Simulation summary

| Formula | Symmetry | measured | Functional | Energy of formation [eV/atom] |
|---|---|---|---|---|
| TlSrF3 | P4/nmm, tetragonal | - | HSE06 | -3.15 |
| RbTl2SbF6 | Fm-3m, cubic | - | r2SCAN+rVV10 | -2.23 |
| YRh5 | F-43m, cubic | - | PBE | -0.18 |
| double perovskite Sr2FeSbO6 | P2_1/c, monoclinic | - | r2SCAN+U | -2.44 |
| La2Ir3Si | R-3m, rhombohedral | - | PBE | -0.80 |
| TiB2 (titanium diboride) | Cmmm, orthorhombic | TiB2 (P6/mmm): formation enthalpy -76.14 kcal/mol, or -1.101 eV/atom (298 K, direct synthesis calorimetry) | r2SCAN | -1.09 |
| SiO2 | I-42d | SiO2 (low quartz (α-quartz), P3121): formation enthalpy -910.9 kJ/mol (298 K) | PBE | -2.76 |
| RbZnAs | P6_3/mmc, hexagonal | - | HSEsol | -0.52 |
| C6H3O2NCl2 | P21/m | - | r2SCAN+D4 | -0.10 |
| PbZrF8 | Pc, monoclinic | - | r2SCAN | -3.04 |
| Ca2ThHfO6 | P2_1/c, monoclinic | - | r2SCAN | -3.62 |
| Ag2BaGeSe4 | I222, orthorhombic | - | HSE06 | -0.85 |
| HAsOBr2 | P-1, triclinic | - | r2SCAN+D4 | -0.75 |
| Sb2TeSe2 | R-3m, rhombohedral | - | r2SCAN+D4 | -0.19 |
| CaPdBi | Pnma, orthorhombic | - | r2SCAN | -0.82 |
| TlSbF4 | Cmc2_1, orthorhombic | - | r2SCAN+rVV10 | -2.30 |